{"compound": "bare TiN(100)", "system": "MoO2Cl2 adsorbed on a full inhibitor layer of benzotriazole (bound by benzotriazole → C6H4N3* + ½ H2; 5.0 per nm²), 1.78 nm² cell, gas at 10 Pa", "method": "transition-state theory on optB88-vdW//r2SCAN+rVV10", "remark": "not checked against measurements; its electronic state is in doubt; with estimated vibrations", "log10 of the equilibrium site occupancy (fraction of sites) by the intact molecule at 400 °C, neglecting reactions": -9.2}
{"compound": "clean Ru(0001)", "system": "(cyclopentadienyl)tris(dimethylamido)hafnium adsorbed on a full inhibitor layer of ethanol (bound by EtOH → C2H5O* + ½ H2; 5.7 per nm²), supercell area 1.57 nm², p_gas = 10 Pa", "method": "transition-state theory on optB88-vdW//r2SCAN+rVV10", "remark": "not checked against measurements; with estimated vibrations", "log10 of the equilibrium site occupancy (fraction of sites) by the intact molecule at 250 °C, neglecting reactions": -8.2}
{"compound": "a-SiO2 with a surface OH coverage of 4.1 per nm²", "system": "NH3 adsorbed on a full inhibitor layer of (dimethylamino)trimethylsilane (bound by SiMe3(NMe2) + H* → SiC3H9* + C2H7N; 2.8 per nm²), supercell area 1.45 nm², p_gas = 10 Pa", "method": "transition-state theory on HSE06-D3(BJ)//r2SCAN+rVV10", "remark": "r2SCAN+rVV10 missed its lab check on layers' densities and losses; one patch of a glass that a learned potential made; the slab has a lower form", "log10 of the equilibrium site occupancy (fraction of sites) by the intact molecule at 250 °C, neglecting reactions": -8.2}
{"compound": "a-Si3N4 with an areal density of 4.3 per nm² for NH2 and 4.3 per nm² for NH", "system": "trimethoxy(propyl)silane adsorbed, supercell area 1.16 nm², p_gas = 10 Pa", "method": "transition-state theory on optB88-vdW//r2SCAN+rVV10", "remark": "not checked against measurements; one patch of a glass that a learned potential made; the slab has a lower form", "log10 of the equilibrium site occupancy (fraction of sites) by the intact molecule at 250 °C, neglecting reactions": -5.8}
{"compound": "bare W(110)", "system": "bis(ethylcyclopentadienyl)ruthenium adsorbed on a full inhibitor layer of bis(dimethylamino)dimethylsilane (bound by SiMe2(NMe2)2 → SiC4H12N* + C2H6N*; 1.3 per nm²), less one molecule per cell,, 1.48 nm² cell, gas at 10 Pa", "method": "transition-state theory on rev-vdW-DF2//r2SCAN+rVV10", "remark": "not checked against measurements; with estimated vibrations", "log10 of the equilibrium site occupancy (fraction of sites) by the intact molecule at 250 °C, neglecting reactions": 0.0}
{"compound": "a-HfO2 with a surface OH coverage of 6.7 per nm²", "system": "tetrakis(dimethylamido)hafnium adsorbed on a full inhibitor layer of benzenethiol (bound by PhSH + OH* → C6H5S* + H2O; 4.2 per nm²), less one molecule per cell,, supercell area 1.19 nm², p_gas = 10 Pa", "method": "transition-state theory on rev-vdW-DF2//r2SCAN+rVV10", "remark": "not checked against measurements; one patch of a glass that a learned potential made; with estimated vibrations", "log10 of the equilibrium site occupancy (fraction of sites) by the intact molecule at 250 °C, neglecting reactions": -9.0}
{"compound": "bare Cu(111)", "system": "bis(cyclopentadienyl)ruthenium adsorbed on a full inhibitor layer of pyridine (bound by pyridine → C5H4N* + ½ H2; 4.7 per nm²), less one molecule per cell,, 1.48 nm² cell, gas at 10 Pa", "method": "transition-state theory on optB88-vdW//r2SCAN+rVV10", "remark": "not checked against measurements; with estimated vibrations", "log10 of the equilibrium site occupancy (fraction of sites) by the intact molecule at 250 °C, neglecting reactions": -5.4}
{"compound": "a-Al2O3 with a surface OH coverage of 7.2 per nm²", "system": "HfCl4 adsorbed on a full inhibitor layer of aniline (bound by aniline + OH* → C6H6N* + H2O; 4.5 per nm²), less one molecule per cell,, supercell area 1.11 nm², p_gas = 10 Pa", "method": "transition-state theory on ωB97M-V//r2SCAN+rVV10", "remark": "not checked against measurements; one patch of a glass that a learned potential made; the slab has a lower form; with estimated vibrations", "log10 of the equilibrium site occupancy (fraction of sites) by the intact molecule at 250 °C, neglecting reactions": 0.0}
{"compound": "clean Mo(110)", "system": "bis(ethylbenzene)molybdenum adsorbed on a full inhibitor layer of ethanol (bound by EtOH → C2H5O* + ½ H2; 5.9 per nm²), supercell area 1.54 nm², p_gas = 10 Pa", "method": "transition-state theory on r2SCAN+rVV10", "remark": "not checked against measurements; with estimated vibrations", "log10 of the equilibrium site occupancy (fraction of sites) by the intact molecule at 250 °C, neglecting reactions": -10.6}
{"compound": "hydroxylated (-111) surface of monoclinic ZrO2, with 4.5 bridging OH groups per nm²", "system": "MoO2Cl2 adsorbed on a full inhibitor layer of (dimethylamino)trimethylsilane (bound by SiMe3(NMe2) + H* → SiC3H9* + C2H7N; 3.0 per nm²), less one molecule per cell,, supercell area 1.33 nm², p_gas = 10 Pa", "method": "transition-state theory on HSE06-D3(BJ)//r2SCAN+rVV10", "remark": "not checked against measurements; with estimated vibrations", "log10 of the equilibrium site occupancy (fraction of sites) by the intact molecule at 400 °C, neglecting reactions": 0.0}
{"compound": "Ge(100)-(2×1):H with one H per dimer atom", "system": "GeH4 adsorbed, supercell area 1.28 nm², p_gas = 10 Pa", "method": "transition-state theory on rev-vdW-DF2//r2SCAN+rVV10", "remark": "not checked against measurements", "log10 of the equilibrium site occupancy (fraction of sites) by the intact molecule at 250 °C, neglecting reactions": -8.8}
{"compound": "clean Ir(111)", "system": "tricarbonyl(trimethylenemethane)ruthenium adsorbed, supercell area 1.02 nm², p_gas = 10 Pa", "method": "transition-state theory on r2SCAN+rVV10", "remark": "the adsorbed molecule has a nearly broken bond", "log10 of the equilibrium site occupancy (fraction of sites) by the intact molecule at 250 °C, neglecting reactions": 0.0}
{"compound": "a-InGaZnO4 with a surface OH coverage of 6.9 per nm²", "system": "HfCl4 adsorbed on a full inhibitor layer of aniline (bound by aniline + OH* → C6H6N* + H2O; 4.3 per nm²), supercell area 1.16 nm², p_gas = 10 Pa", "method": "transition-state theory on r2SCAN+rVV10", "remark": "not checked against measurements; one patch of a glass that a learned potential made; the slab has a lower form; with estimated vibrations", "log10 of the equilibrium site occupancy (fraction of sites) by the intact molecule at 250 °C, neglecting reactions": -8.0}
{"compound": "wz-CoO(0001) with 5.7 bridging OH nm⁻², as a model of the native oxide on cobalt", "system": "MoO2Cl2 adsorbed, supercell area 1.40 nm², p_gas = 10 Pa", "method": "transition-state theory on optB88-vdW//r2SCAN+rVV10", "remark": "not checked against measurements; includes a rearrangement of the surface; this method nearly closes the oxide's gap", "log10 of the equilibrium site occupancy (fraction of sites) by the intact molecule at 250 °C, neglecting reactions": 0.0}
{"compound": "Si(100)-(2×1):H with one H per dimer atom", "system": "B2H6 adsorbed, supercell area 1.18 nm², p_gas = 10 Pa", "method": "transition-state theory on rev-vdW-DF2//r2SCAN+rVV10", "remark": "not checked against measurements", "log10 of the equilibrium site occupancy (fraction of sites) by the intact molecule at 250 °C, neglecting reactions": -8.9}
{"compound": "clean Co(0001)", "system": "HfCl4 adsorbed on a full inhibitor layer of acetylacetone (enol) (bound by Hacac → C5H7O2* + ½ H2; 2.7 per nm²), supercell area 1.47 nm², p_gas = 10 Pa", "method": "transition-state theory on optB88-vdW//r2SCAN+rVV10", "remark": "not checked against measurements; with estimated vibrations", "log10 of the equilibrium site occupancy (fraction of sites) by the intact molecule at 250 °C, neglecting reactions": -8.6}
{"compound": "amorphous Ta2O5 with 4.7 OH per nm²", "system": "H2 adsorbed on a full inhibitor layer of bis(dimethylamino)dimethylsilane (bound by SiMe2(NMe2)2 + H* → SiC4H12N* + C2H7N; 3.1 per nm²), 1.27 nm² cell, gas at 10 Pa", "method": "transition-state theory on r2SCAN+rVV10", "remark": "this method missed its lab check on layers' densities and losses; one patch of a glass that a learned potential made; the slab has a lower form", "log10 of the equilibrium site occupancy (fraction of sites) by the intact molecule at 250 °C, neglecting reactions": -6.7}
{"compound": "bare C54-TiSi2(001)", "system": "MoO2Cl2 adsorbed on a full inhibitor layer of aniline (bound by aniline → C6H6N* + H*; 4.5 per nm²), less one molecule per cell,, 1.57 nm² cell, gas at 10 Pa", "method": "transition-state theory on r2SCAN+rVV10", "remark": "not checked against measurements; the slab has a lower form; with estimated vibrations", "log10 of the equilibrium site occupancy (fraction of sites) by the intact molecule at 400 °C, neglecting reactions": -7.5}